Calculated properties

With r²SCAN+rVV10, we obtain for the etch step (*O)(*Si)(*SiH)SiH + F2(g) → (*O)(*SiH)SiHF + *SiF (F2 breaking the Si-Si back bond; O inserted in one of its back bonds) on (2×1)-reconstructed Si(100) surface with each dimer atom capped by a single H (1.18 nm² cell) a zero-point correction to the reaction energy (from the separated reactants to the product) of 0.08 eV.